Relaxed structures from a DFT study of interstitial W in Mg3CdTe4 (P-43m)

They can include metastable forms and reference structures, such as a clean host or a free molecule. Learned potentials proposed many of the starting structures, and made any amorphous part.

A periodic cell (Cd6Mg18Te24W, charge +4, net moment 2 μB), relaxed in r2SCAN+rVV10 with forces of up to 0.31 eV/Å left:
49
Lattice="6.4584 -6.4584 6.4584 6.4584 -6.4584 -6.4584 6.4584 12.9167 0" pbc="T T T"
Te 8.131 -4.754 -4.766
Te 11.223 -1.684 -4.767
Te 11.268 4.836 -4.738
Mg 9.661 -6.673 -3.192
Mg 6.159 -3.254 -3.232
W 9.665 -3.205 -3.219
Mg 9.694 0.259 -3.232
Mg 12.905 3.234 -3.206
Mg 9.639 6.467 -3.211
Te 11.224 -4.742 -1.687
Te 8.084 -1.651 -1.73
Te 4.843 1.596 -1.697
Te 11.263 -11.222 -1.613
Te 1.668 -1.662 -1.624
Te 14.597 -1.565 -1.579
Te 11.307 1.664 -1.588
Te 8.095 4.772 -1.626
Te 14.497 4.809 -1.588
Te 11.216 8.053 -1.574
Cd 6.809 6.807 -0.316
Mg 3.226 3.233 -0.227
Mg 16.165 -3.166 0.038
Cd 12.947 0.045 0.017
Mg 16.047 3.176 0.01
Mg 9.754 3.295 0.016
Cd 12.867 6.434 0.017
Mg 9.651 9.664 0.04
Mg 9.644 -3.182 0.196
Cd 13.197 -6.771 0.318
Cd 6.177 0.316 0.341
Te 11.159 -8.07 1.599
Te 8.046 -4.841 1.623
Te 14.5 -4.738 1.615
Te 4.837 -1.687 1.644
Te 11.297 -1.581 1.624
Te 8.186 1.649 1.637
Te 14.524 1.629 1.686
Te 11.289 4.844 1.682
Te 8.098 8.107 1.719
Mg 9.606 -6.44 3.229
Mg 6.465 -3.279 3.237
Mg 12.873 -3.163 3.229
Mg 9.76 0.022 3.245
Mg 12.906 3.236 3.227
Mg 9.725 6.469 3.241
Mg 6.706 3.271 3.265
Te 8.073 -1.594 4.751
Te 11.246 1.684 4.858
Cd 12.569 6.117 6.137

A periodic cell (Cd6Mg18Te24W, charge +2, net moment 2 μB), relaxed in r2SCAN+rVV10:
49
Lattice="6.4584 -6.4584 6.4584 6.4584 -6.4584 -6.4584 6.4584 12.9167 0" pbc="T T T"
Te 8.329 -4.853 -4.846
Te 11.375 4.89 -4.809
Mg 6.471 -3.256 -3.295
Mg 9.68 -0.077 -3.323
Mg 12.856 3.151 -3.231
Mg 9.721 6.474 -3.222
Mg 9.438 -6.676 -3.027
Mg 13.131 -3.034 -3.023
Te 11.269 -4.841 -1.927
Te 8.112 -1.693 -1.704
Te 11.199 1.544 -1.657
Te 8.108 4.793 -1.7
Te 4.854 -4.793 -1.628
Te 4.751 1.679 -1.582
Te 14.663 -1.494 -1.462
Te 14.389 4.669 -1.472
Cd 6.509 -0.107 -0.189
Mg 3.109 3.357 -0.186
Cd 12.874 -6.413 -0.09
Mg 9.688 -3.285 -0.078
Cd 6.508 6.397 -0.063
Mg 9.606 3.185 -0.047
Mg 9.642 9.703 -0.036
Mg 16.22 -3.214 0.077
Cd 12.869 0.062 0.074
Mg 16.159 3.171 0.061
Cd 12.785 6.416 0.077
Te 11.314 -8.063 1.596
Te 14.531 -4.855 1.591
Te 8.082 -4.841 1.575
Te 11.24 -1.689 1.592
W 4.881 1.547 1.556
Te 4.887 4.572 1.603
Te 8.078 8.064 1.621
Te 4.712 -1.474 1.678
Te 14.534 1.634 1.7
Te 7.898 1.668 1.684
Te 11.165 4.741 1.666
Mg 6.45 -3.21 3.147
Mg 9.654 -6.484 3.196
Mg 12.922 -3.232 3.2
Mg 9.675 -0.006 3.179
Mg 9.721 6.505 3.247
Mg 12.851 3.192 3.253
Te 8.005 -1.561 4.716
Te 4.886 -4.772 4.822
Te 14.545 4.801 4.763
Te 11.235 1.57 4.857
Cd 6.536 -6.461 6.388

A periodic cell (Cd6Mg18Te24W, charge +2, net moment 4 μB), relaxed in r2SCAN+rVV10:
49
Lattice="6.4584 -6.4584 6.4584 6.4584 -6.4584 -6.4584 6.4584 12.9167 0" pbc="T T T"
Te 8.19 1.609 -4.873
Te 8.363 -4.847 -4.834
Te 11.401 4.928 -4.804
Mg 9.679 -0.119 -3.283
Mg 6.531 -3.267 -3.232
Mg 12.872 3.174 -3.244
Mg 9.72 6.486 -3.214
Mg 9.506 -6.607 -2.92
Mg 13.067 -3.1 -2.914
Te 4.752 1.678 -2.081
Te 11.19 1.583 -1.689
Te 8.099 4.787 -1.709
Te 4.84 -4.787 -1.616
Te 11.251 -4.821 -1.574
Te 8.083 -1.649 -1.624
Te 14.662 -1.51 -1.464
Te 14.423 4.662 -1.479
Cd 6.3 0.09 -0.42
Mg 3.278 3.194 -0.314
Cd 6.526 6.396 -0.056
Mg 3.192 -3.193 -0.013
Cd 12.871 0.12 0.015
Mg 16.174 3.11 0.029
Mg 9.558 3.157 -0.043
Cd 12.732 6.362 0.039
Cd 12.932 -6.462 0.067
Mg 9.613 -3.218 0.088
Mg 16.282 -3.186 0.063
Te 11.342 -8.196 1.593
Te 7.948 -4.858 1.566
Te 11.222 -1.543 1.585
Te 4.881 4.54 1.622
Te 8.089 8.065 1.624
Te 4.773 -1.374 1.654
Te 7.791 1.606 1.663
Te 14.54 1.626 1.691
Te 11.149 4.682 1.658
W 4.853 1.577 1.82
Mg 9.592 -6.57 3.006
Mg 12.986 -3.141 3.011
Mg 6.449 -3.165 3.178
Mg 9.612 0.004 3.231
Mg 9.722 6.467 3.227
Mg 12.862 3.171 3.256
Te 4.895 -4.806 4.788
Te 8.034 -1.605 4.806
Te 14.566 4.795 4.75
Te 11.247 1.562 4.861
Cd 6.561 -6.466 6.37

A periodic cell (Cd6Mg18Te24W), relaxed in r2SCAN+rVV10 with forces of up to 0.16 eV/Å left:
49
Lattice="6.4584 -6.4584 6.4584 6.4584 -6.4584 -6.4584 6.4584 12.9167 0" pbc="T T T"
Te 7.863 -5.074 -5.049
Te 8.069 1.544 -4.762
Te 11.185 4.658 -4.789
Te 11.297 -1.609 -4.675
Mg 9.968 -6.256 -3.408
Mg 9.606 6.37 -3.3
Mg 6.645 -3.185 -3.184
Mg 6.461 3.19 -3.201
Mg 13.024 3.268 -3.223
Mg 9.622 -0.044 -3.066
Mg 13.04 -3.041 -3.002
Te 4.674 1.405 -1.96
Te 11.311 7.999 -1.859
Te 8.248 -7.956 -1.791
Te 11.339 1.674 -1.639
Te 8.066 4.78 -1.583
Te 11.409 -4.788 -1.545
Te 1.726 -1.471 -1.496
Te 7.957 -1.509 -1.475
Te 14.657 -1.469 -1.449
Cd 6.49 -6.451 -0.169
Mg 9.655 9.424 -0.177
Mg 9.655 -3.148 -0.091
Cd 18.899 -0.081 -0.123
Mg 16.112 3.226 -0.139
Cd 12.974 -6.571 0.02
Mg 16.078 -3.364 0.02
Mg 9.803 3.281 0.007
Cd 6.403 6.4 0.04
Cd 12.873 0.096 0.118
W 3.597 0.211 0.223
Mg 3.459 3.033 0.201
Cd 5.854 1.211 1.166
Te 4.767 -1.928 1.419
Te 11.344 -8.288 1.538
Te 8.046 -4.798 1.491
Te 11.425 4.874 1.617
Te 8.052 8.035 1.592
Te 11.297 -1.662 1.654
Te 14.577 1.729 1.664
Te 8.38 1.878 1.93
Mg 9.588 -6.615 2.873
Mg 9.678 6.415 3.125
Mg 6.602 -3.167 3.222
Mg 9.777 -0.072 3.337
Mg 12.993 3.306 3.312
Te 4.753 -4.751 4.605
Te 8.258 -1.744 4.948
Te 11.357 1.653 4.856

A periodic cell (Cd6Mg18Te24W, net moment 2 μB), relaxed in r2SCAN+rVV10 with forces of up to 0.12 eV/Å left:
49
Lattice="6.4584 -6.4584 6.4584 6.4584 -6.4584 -6.4584 6.4584 12.9167 0" pbc="T T T"
Te 11.448 5.034 -5.04
Te 8.131 1.643 -4.69
Te 8.208 -4.883 -4.273
Mg 12.83 -3.248 -3.273
Mg 9.808 -0.076 -3.286
Mg 12.794 3.327 -3.343
Mg 9.749 6.303 -3.3
Mg 6.311 -3.176 -3.106
Mg 6.379 3.167 -3.137
Mg 9.819 -6.661 -2.972
Te 17.387 1.891 -1.908
Te 1.819 -1.795 -1.664
Te 8.264 -1.773 -1.695
Te 11.32 1.605 -1.657
Te 14.485 -1.713 -1.606
Te 14.477 4.721 -1.559
Te 8.091 4.756 -1.633
Te 11.268 7.975 -1.614
Te 11.41 -4.911 -1.544
Te 4.88 1.354 -1.463
Mg 2.935 3.029 -0.147
Cd 6.503 -6.456 0.027
Mg 9.764 -3.339 0.034
Cd 6.904 -0.049 -0.017
Cd 12.94 -0.003 0.028
Mg 9.759 3.224 -0.018
Cd 6.419 6.372 -0.018
Mg 9.697 9.515 0.049
Cd 13.078 -6.459 0.086
Mg 16.177 -3.139 0.144
W 2.713 0.26 0.081
Mg 16.03 3.201 0.138
Te 4.765 -1.454 1.397
Te 4.718 4.666 1.469
Te 11.307 -8.092 1.595
Te 7.978 8.044 1.636
Te 8.057 -4.784 1.697
Te 11.289 -1.677 1.674
Te 8.207 1.696 1.707
Te 11.292 4.845 1.664
Te 14.497 1.586 1.772
Mg 6.315 -3.082 3.098
Mg 9.686 -6.478 3.21
Mg 9.538 6.362 3.192
Mg 9.762 0.016 3.267
Mg 12.833 3.233 3.311
Te 8.04 -1.609 4.722
Te 11.241 1.649 4.927
Cd 6.809 -5.416 5.638

A periodic cell (Cd6Mg18Te24W, net moment 4 μB), relaxed in r2SCAN+rVV10 with forces of up to 0.17 eV/Å left:
49
Lattice="6.4584 -6.4584 6.4584 6.4584 -6.4584 -6.4584 6.4584 12.9167 0" pbc="T T T"
Te 11.479 5.053 -5.047
Te 8.157 1.64 -4.745
Te 8.292 -4.75 -4.426
Mg 12.792 3.34 -3.346
Mg 9.77 6.317 -3.314
Mg 6.333 -3.239 -3.151
Mg 12.879 -3.246 -3.213
Mg 9.739 -0.054 -3.213
Mg 9.767 -6.562 -3.003
Te 17.422 1.851 -1.858
Te 11.298 1.641 -1.654
Te 8.249 10.969 -1.711
Te 8.119 -1.703 -1.636
Te 14.524 -1.707 -1.58
Te 4.828 1.574 -1.596
Te 14.492 4.744 -1.594
Te 8.112 4.796 -1.636
Te 11.28 7.968 -1.609
Te 11.37 -4.869 -1.528
Mg 9.7 -3.283 0.034
W 2.766 0.043 0
Cd 6.638 0.035 -0.035
Cd 12.929 0.015 -0.014
Mg 3.148 3.151 0.037
Mg 9.705 3.206 -0.003
Cd 6.458 6.43 -0.026
Cd 12.944 6.419 0.022
Cd 13.026 -6.461 0.082
Mg 16.228 -3.135 0.14
Mg 16.047 3.234 0.124
Mg 9.708 9.482 0.066
Te 4.776 -1.54 1.514
Te 11.296 -8.087 1.631
Te 11.274 -1.637 1.639
Te 4.825 4.779 1.594
Te 8.067 -4.843 1.68
Te 8.13 1.643 1.688
Te 14.518 1.571 1.718
Te 11.272 4.81 1.66
Te 8.001 8.051 1.676
Mg 6.392 -3.176 3.159
Mg 12.922 -3.217 3.222
Mg 12.798 3.135 3.247
Mg 9.567 6.355 3.208
Mg 9.652 -6.52 3.265
Mg 9.688 -0.04 3.273
Te 8.057 -1.688 4.826
Te 11.206 1.608 4.9
Cd 6.864 -5.528 5.589

A periodic cell (Cd6Mg18Te24W, charge -2, net moment 2 μB), relaxed in r2SCAN+rVV10:
49
Lattice="6.4584 -6.4584 6.4584 6.4584 -6.4584 -6.4584 6.4584 12.9167 0" pbc="T T T"
Te 11.37 4.992 -4.816
Te 8.223 -5.154 -4.718
Te 11.246 -1.595 -4.71
Te 8.096 1.687 -4.746
Mg 6.502 -3.473 -3.465
Mg 12.825 3.265 -3.269
Mg 9.672 0.053 -3.152
Mg 6.378 3.236 -3.156
Mg 9.708 6.334 -3.143
Mg 9.691 -6.472 -2.793
Te 8.113 -1.827 -1.821
Te 4.791 -4.787 -1.608
Te 11.377 -4.721 -1.473
Te 14.564 -1.667 -1.548
Te 11.263 1.662 -1.545
Te 14.45 4.71 -1.47
Te 8.078 4.799 -1.528
Cd 5.412 -1.242 -1.449
Te 5.256 1.869 -1.091
Te 7.692 11.051 -1.129
W 3.238 0.011 -0.459
Cd 13.022 -6.443 0.024
Mg 9.67 -3.161 0.05
Cd 12.91 -0.007 0.03
Mg 16.151 3.134 0.046
Cd 12.802 6.44 0.016
Mg 3.264 -3.147 0.136
Mg 3.187 3.13 0.133
Cd 6.459 6.454 0.103
Mg 16.247 -3.133 0.168
Mg 9.572 3.125 0.167
Te 11.305 -8.119 1.563
Te 8.059 -4.819 1.577
Te 11.242 -1.58 1.714
Te 4.691 -1.321 1.72
Te 8.009 1.461 1.662
Te 14.577 1.562 1.718
Te 11.267 4.769 1.705
Te 8.116 8.052 1.754
Mg 6.426 -2.98 2.986
Mg 6.538 3.193 3.188
Mg 9.662 -6.499 3.316
Mg 9.675 0.118 3.325
Mg 12.983 3.218 3.292
Mg 9.7 6.404 3.308
Te 4.806 -4.624 4.622
Te 8.121 -1.671 4.856
Te 11.3 1.66 4.938
Cd 7.506 -5.204 5.031

A periodic cell (Cd6Mg18Te24W, charge -4, net moment 2 μB), relaxed in r2SCAN+rVV10:
49
Lattice="6.4584 -6.4584 6.4584 6.4584 -6.4584 -6.4584 6.4584 12.9167 0" pbc="T T T"
Te 11.436 4.689 -4.952
Te 7.777 -4.838 -4.871
Te 8.198 1.504 -4.708
W 10.034 -3.51 -3.505
Mg 9.488 -6.506 -3.338
Mg 12.956 3.028 -3.277
Mg 9.977 6.452 -3.32
Mg 12.632 -2.977 -3.044
Mg 7.242 -2.763 -2.934
Mg 9.558 -0.754 -2.796
Te 8.344 4.684 -1.887
Te 5.074 -4.762 -1.763
Te 11.301 1.424 -1.725
Te 4.777 1.669 -1.742
Te 14.513 4.662 -1.633
Te 14.648 -1.679 -1.542
Te 11.01 -5.17 -1.435
Te 7.583 -0.96 -0.832
Mg 9.619 -2.836 -0.626
Mg 3.353 -3.339 -0.113
Mg 3.076 3.094 -0.1
Mg 9.743 3.059 -0.073
Mg 9.886 -9.662 -0.015
Cd 13.097 -6.48 -0.008
Cd 6.539 -6.434 -0.024
Mg 16.208 -3.46 0.008
Cd 12.992 -0.003 0.03
Cd 6.694 6.047 -0.046
Cd 5.27 1.322 1.294
Te 4.44 5.077 1.268
Te 8.172 -4.722 1.475
Te 11.276 -1.662 1.522
Te 11.348 4.756 1.549
Te 8.185 7.957 1.534
Te 4.648 -1.697 1.638
Te 14.717 1.607 1.602
Te 11.505 -8.15 1.677
Te 8.152 1.955 1.866
Mg 9.795 -6.394 3.009
Mg 6.408 -3.262 3.048
Mg 12.893 -3.291 3.102
Mg 9.682 0.013 3.118
Mg 12.938 3.107 3.157
Mg 9.735 6.347 3.198
Te 8.27 -8.233 4.573
Te 8.04 -1.677 4.644
Te 11.429 1.466 4.808
Te 11.351 7.996 4.755
Cd 6.666 -6.66 6.229

A periodic cell (Cd6Mg18Te24W, charge +6), relaxed in r2SCAN+rVV10 with forces of up to 0.36 eV/Å left:
49
Lattice="6.4584 -6.4584 6.4584 6.4584 -6.4584 -6.4584 6.4584 12.9167 0" pbc="T T T"
Te 11.125 -1.766 -4.865
Te 8.147 -4.793 -4.72
Te 11.234 4.809 -4.745
W 9.675 -3.24 -3.298
Mg 9.752 0.393 -3.326
Mg 9.692 -6.884 -3.216
Mg 6.018 -3.284 -3.232
Mg 12.902 3.237 -3.244
Mg 9.619 6.429 -3.213
Te 11.211 -4.694 -1.82
Te 8.194 -1.723 -1.83
Te 4.851 1.536 -1.755
Te 11.285 -11.229 -1.606
Te 14.588 -1.553 -1.579
Te 11.347 1.644 -1.592
Te 8.07 4.753 -1.606
Te 14.468 4.788 -1.566
Te 11.219 7.991 -1.553
Te 8.107 11.232 -1.608
Mg 3.108 3.119 -0.432
Cd 6.857 6.84 -0.331
Mg 16.152 -3.187 0.015
Cd 12.988 0.066 0.036
Mg 16.029 3.119 -0.004
Mg 9.772 3.29 -0.023
Mg 9.624 9.618 0.016
Cd 12.84 6.38 0.057
Mg 9.672 -3.235 0.284
Cd 13.227 -6.825 0.357
Cd 6.132 0.363 0.356
Te 11.144 -8.088 1.56
Te 8.046 -4.895 1.611
Te 14.442 -4.728 1.588
Te 4.882 -1.737 1.557
Te 11.308 -1.572 1.594
Te 8.217 1.601 1.579
Te 14.527 1.633 1.721
Te 11.269 4.799 1.697
Te 8.108 8.095 1.737
Mg 6.856 3.346 3.13
Mg 9.578 -6.513 3.221
Mg 6.456 -3.321 3.205
Mg 12.855 -3.139 3.239
Mg 9.775 0.004 3.244
Mg 9.748 6.469 3.238
Mg 12.878 3.209 3.25
Te 8.009 -1.571 4.701
Te 11.23 1.638 4.886
Cd 12.51 6.054 6.11

A periodic cell (Cd6Mg18Te24W, charge -3, net moment 1 μB), relaxed in r2SCAN+rVV10:
49
Lattice="6.4584 -6.4584 6.4584 6.4584 -6.4584 -6.4584 6.4584 12.9167 0" pbc="T T T"
Te 11.213 -1.653 -4.764
Te 8.111 1.699 -4.766
Te 11.346 4.967 -4.795
Te 8.174 -5.186 -4.656
Mg 6.495 -3.464 -3.431
Mg 12.85 3.255 -3.275
Mg 9.667 0.02 -3.19
Mg 6.374 3.248 -3.163
Mg 9.716 6.348 -3.13
Mg 9.684 -6.47 -2.768
Te 8.111 -1.81 -1.797
Te 14.573 -1.653 -1.579
Te 11.253 1.647 -1.578
Te 11.23 8.138 -1.591
Te 11.385 -4.718 -1.452
Te 8.074 4.821 -1.537
Cd 5.408 -1.217 -1.382
Te 14.439 4.703 -1.444
Te 7.565 11.087 -1.169
Te 5.375 1.828 -1.133
W 3.23 0.01 -0.396
Cd 13.033 -6.459 0.031
Mg 3.254 -2.95 0.023
Cd 12.913 -0.004 0.003
Mg 3.206 2.94 0.026
Cd 12.791 6.457 0.027
Mg 9.66 -3.166 0.053
Mg 16.258 -3.141 0.133
Mg 9.561 3.128 0.133
Mg 16.166 3.143 0.05
Cd 6.465 6.456 0.139
Te 11.301 -8.109 1.583
Te 8.063 -4.822 1.593
Te 11.245 -1.569 1.693
Te 8.036 1.485 1.687
Te 14.584 1.552 1.697
Te 11.251 4.756 1.686
Te 8.161 8.113 1.698
Te 4.729 -1.287 1.785
Mg 6.43 -2.985 3.018
Mg 6.516 3.2 3.184
Mg 9.67 0.098 3.338
Mg 12.985 3.202 3.281
Mg 9.704 6.433 3.271
Mg 9.656 -6.5 3.376
Te 4.804 -4.639 4.643
Te 8.141 -1.68 4.873
Te 11.308 1.632 4.929
Cd 7.505 -5.221 5.096

A periodic cell (Cd6Mg18Te24W, charge -3, net moment 3 μB), relaxed in r2SCAN+rVV10 with forces of up to 0.20 eV/Å left:
49
Lattice="6.4584 -6.4584 6.4584 6.4584 -6.4584 -6.4584 6.4584 12.9167 0" pbc="T T T"
Te 11.368 4.993 -4.79
Te 8.191 -5.165 -4.703
Te 11.237 -1.599 -4.723
Te 8.095 1.701 -4.747
Mg 6.496 -3.46 -3.437
Mg 12.836 3.249 -3.269
Mg 9.657 0.044 -3.159
Mg 6.373 3.22 -3.143
Mg 9.697 6.332 -3.122
Mg 9.692 -6.464 -2.786
Te 8.105 -1.796 -1.8
Te 14.578 -1.661 -1.559
Te 11.256 1.653 -1.555
Te 11.221 8.138 -1.603
Te 11.354 -4.664 -1.48
Cd 5.336 -1.329 -1.505
Te 14.474 4.66 -1.483
Te 8.074 4.777 -1.52
Te 5.288 1.828 -1.085
Te 7.645 11.085 -1.112
W 3.232 0.005 -0.465
Cd 13.016 -6.431 -0.029
Cd 12.913 -0.012 0.028
Cd 12.809 6.417 -0.031
Mg 3.262 -3.091 0.127
Mg 9.656 -3.128 0.056
Mg 3.197 3.086 0.129
Mg 16.163 3.11 0.052
Cd 6.467 6.457 0.107
Mg 16.246 -3.121 0.18
Mg 9.579 3.111 0.176
Te 11.31 -8.118 1.55
Te 8.05 -4.819 1.556
Te 11.251 -1.577 1.732
Te 4.726 -1.293 1.737
Te 8.014 1.465 1.687
Te 14.57 1.56 1.73
Te 11.269 4.753 1.706
Te 8.136 8.062 1.74
Mg 6.42 -2.997 3.005
Mg 6.527 3.208 3.19
Mg 9.662 -6.491 3.304
Mg 9.683 0.115 3.346
Mg 12.99 3.229 3.306
Mg 9.715 6.412 3.301
Te 4.809 -4.653 4.643
Te 8.149 -1.694 4.85
Te 11.304 1.675 4.946
Cd 7.572 -5.124 4.976

A periodic cell (Cd6Mg18Te24W, charge -1, net moment 1 μB), relaxed in r2SCAN+rVV10 with forces of up to 0.15 eV/Å left:
49
Lattice="6.4584 -6.4584 6.4584 6.4584 -6.4584 -6.4584 6.4584 12.9167 0" pbc="T T T"
Te 11.405 4.999 -4.835
Te 8.267 -5.148 -4.736
Te 11.254 -1.599 -4.707
Te 8.101 1.683 -4.739
Mg 6.5 -3.48 -3.477
Mg 12.814 3.261 -3.26
Mg 9.72 6.315 -3.157
Mg 9.667 0.044 -3.143
Mg 9.69 -6.471 -2.756
Te 8.105 -1.854 -1.82
Te 4.818 -4.805 -1.613
Te 11.38 -4.721 -1.47
Te 14.566 -1.661 -1.544
Te 11.261 1.652 -1.545
Te 14.449 4.706 -1.468
Te 8.085 4.794 -1.516
Cd 5.41 -1.294 -1.418
Te 5.163 1.836 -1.182
Te 7.763 11.085 -1.191
W 3.237 0.012 -0.432
Cd 13.007 -6.434 0.045
Cd 12.91 -0.008 0.034
Cd 12.817 6.425 0.04
Mg 3.253 -3.228 0.12
Mg 9.678 -3.168 0.065
Mg 16.147 3.142 0.061
Mg 3.19 3.214 0.115
Cd 6.459 6.454 0.101
Mg 16.244 -3.12 0.176
Mg 9.58 3.11 0.173
Te 11.297 -8.108 1.599
Te 8.068 -4.828 1.61
Te 7.97 1.453 1.633
Te 11.23 -1.567 1.724
Te 4.647 -1.324 1.703
Te 14.586 1.554 1.723
Te 11.264 4.768 1.715
Te 8.108 8.049 1.76
Mg 6.425 -2.976 2.971
Mg 6.551 3.194 3.198
Mg 9.673 -6.486 3.325
Mg 12.876 -3.177 3.272
Mg 9.66 0.144 3.309
Mg 12.956 3.182 3.269
Mg 9.706 6.408 3.319
Te 4.815 -4.597 4.622
Te 8.094 -1.651 4.841
Te 11.296 1.666 4.947
Cd 7.507 -5.16 5.051

A periodic cell (Cd6Mg18Te24W, charge -1, net moment 3 μB), relaxed in r2SCAN+rVV10 with forces of up to 0.15 eV/Å left:
49
Lattice="6.4584 -6.4584 6.4584 6.4584 -6.4584 -6.4584 6.4584 12.9167 0" pbc="T T T"
Te 11.467 5.026 -4.893
Te 8.157 1.68 -4.758
Te 8.252 -5.102 -4.677
Te 11.296 -1.637 -4.732
Mg 6.493 -3.46 -3.379
Mg 9.699 0.014 -3.16
Mg 12.805 3.294 -3.25
Mg 9.781 6.331 -3.185
Mg 9.683 -6.466 -2.738
Te 8.158 -1.853 -1.77
Te 4.801 -4.799 -1.566
Te 14.576 -1.667 -1.564
Te 11.256 1.66 -1.56
Te 5.003 1.829 -1.523
Te 8.128 4.82 -1.534
Te 7.915 11.089 -1.523
Te 11.39 -4.738 -1.446
Te 14.439 4.725 -1.437
Cd 5.516 -1.225 -1.254
W 3.23 0.006 -0.366
Cd 12.918 -0.002 -0.003
Cd 13.021 -6.449 0.073
Mg 3.208 -3.182 0.129
Mg 9.697 -3.204 0.12
Mg 3.232 3.158 0.135
Mg 16.137 3.19 0.121
Cd 6.456 6.449 0.065
Cd 12.809 6.441 0.077
Mg 16.276 -3.102 0.16
Mg 9.551 3.09 0.165
Te 7.902 1.42 1.573
Te 11.328 -8.1 1.666
Te 8.046 -4.827 1.668
Te 11.247 -1.542 1.712
Te 14.581 1.537 1.716
Te 11.213 4.773 1.704
Te 8.065 8.084 1.73
Te 4.638 -1.382 1.769
Mg 6.433 -2.988 3.066
Mg 12.979 -3.105 3.201
Mg 12.85 3.103 3.207
Mg 6.564 3.162 3.207
Mg 9.69 -6.465 3.3
Mg 9.594 0.121 3.276
Mg 9.674 6.442 3.3
Te 4.759 -4.593 4.668
Te 8.117 -1.666 4.891
Te 11.247 1.627 4.926
Cd 7.395 -5.237 5.204

A periodic cell (Cd6Mg18Te24W, charge +1, net moment 1 μB), relaxed in r2SCAN+rVV10 with forces of up to 0.10 eV/Å left:
49
Lattice="6.4584 -6.4584 6.4584 6.4584 -6.4584 -6.4584 6.4584 12.9167 0" pbc="T T T"
Te 8.319 -4.823 -4.85
Te 8.092 1.613 -4.828
Te 11.377 4.879 -4.821
Mg 6.511 -3.25 -3.278
Mg 9.717 -0.083 -3.3
Mg 6.456 3.211 -3.198
Mg 12.903 3.182 -3.232
Mg 9.737 6.481 -3.241
Mg 9.57 -6.583 -3.082
Mg 13.083 -3.136 -3.062
Te 11.252 -4.79 -1.824
Te 8.106 -1.647 -1.661
Te 11.252 1.565 -1.66
Te 8.133 4.814 -1.697
Te 11.332 -11.239 -1.613
Te 4.874 -4.802 -1.636
Te 14.631 -1.544 -1.508
Te 4.753 1.711 -1.511
Te 14.46 4.748 -1.531
Mg 3.075 3.394 -0.166
Cd 12.859 -6.374 -0.051
Cd 6.507 -0.094 -0.086
Mg 9.681 -3.25 -0.031
Cd 0.109 0.024 -0.041
Mg 9.65 3.201 -0.048
Cd 6.49 6.363 -0.031
Mg 9.655 9.68 -0.035
Mg 9.705 -9.694 0.052
Mg 16.206 -3.215 0.069
Cd 12.889 0.032 0.066
Cd 12.848 6.437 0.07
Te 11.319 -8.05 1.636
Te 8.093 -4.827 1.626
Te 11.257 -1.669 1.638
W 4.877 1.57 1.573
Te 4.876 4.58 1.605
Te 8.084 8.05 1.622
Te 4.693 -1.546 1.667
Te 14.548 1.646 1.676
Te 7.978 1.708 1.663
Te 11.212 4.772 1.66
Mg 6.423 -3.197 3.164
Mg 9.669 0.037 3.184
Mg 9.695 -6.443 3.266
Mg 12.871 3.199 3.252
Mg 9.72 6.492 3.258
Te 7.979 -1.519 4.723
Te 14.554 4.802 4.776
Te 11.261 1.582 4.869

A periodic cell (Cd6Mg18Te24W, charge +1, net moment 3 μB), relaxed in r2SCAN+rVV10:
49
Lattice="6.4584 -6.4584 6.4584 6.4584 -6.4584 -6.4584 6.4584 12.9167 0" pbc="T T T"
Te 8.422 -4.876 -4.96
Te 11.378 4.9 -4.819
Te 8.213 1.624 -4.718
Mg 6.603 -3.383 -3.281
Mg 9.845 -0.141 -3.306
Mg 12.948 3.237 -3.228
Mg 9.753 6.515 -3.236
Mg 9.772 -6.383 -2.95
Mg 12.861 -3.333 -2.949
Te 4.66 1.799 -1.82
Te 8.258 -1.787 -1.731
Te 11.285 1.597 -1.676
Te 8.158 4.835 -1.698
Te 11.285 -11.272 -1.625
Te 4.888 -4.801 -1.604
Te 14.542 -1.634 -1.561
Te 14.537 4.833 -1.574
Te 11.229 -4.773 -1.262
Cd 6.553 -0.126 -0.452
Mg 3.042 3.439 -0.322
Mg 3.218 -3.202 -0.004
Cd 12.927 0.052 0.018
Mg 9.62 3.176 -0.045
Mg 16.15 3.223 0.024
Cd 6.521 6.385 -0.037
Mg 16.192 -3.179 0.069
Cd 12.834 6.384 0.058
Cd 12.898 -6.418 0.274
Mg 9.615 -3.175 0.283
W 4.972 1.47 1.135
Te 4.915 4.497 1.502
Te 4.707 -1.424 1.642
Te 7.866 1.701 1.635
Te 8.102 8.062 1.631
Te 11.328 -8.204 1.736
Te 7.941 -4.836 1.712
Te 11.253 -1.484 1.715
Te 14.558 1.649 1.662
Te 11.196 4.726 1.657
Mg 9.627 -6.508 3.173
Mg 12.95 -3.151 3.17
Mg 6.332 -3.133 3.206
Mg 9.579 0.121 3.237
Mg 12.859 3.161 3.25
Mg 9.677 6.427 3.258
Te 7.852 -1.411 4.756
Te 14.545 4.764 4.771
Te 11.244 1.6 4.904
Cd 6.552 -6.461 6.385
